| compound | system | method | surface energy σ [J/m^2] |
|---|---|---|---|
| orthorhombic InLiS2 | (100) face, 3.4 Å film | r2SCAN+D3(BJ)-ATM | 0.52 |